Calculated properties

Ru3Ta2Nb (Cmmm); BEEF-vdW; formation energy per atom: -0.21 eV/atom
Al4GaP4N (P1); PBEsol; static relative permittivity: 11.8